Simulation summary

Within HSE06+D3(BJ), hexagonal InGaSSe (P63mc, #186) (remark: without LO-TO splitting) is found to have a highest zone-center phonon of 322 cm-1.